formula & system & theory & remark & segregation energy at the most stable site, relative to a substitutional site in bulk Mo (negative = favorable segregation) [eV] \\
\hline
Cr at the Σ5 (310)[001] symmetric tilt grain boundary in bcc Mo & one solute atom per 0.78 nm² & r²SCAN & this method missed its lab check & -0.21 \\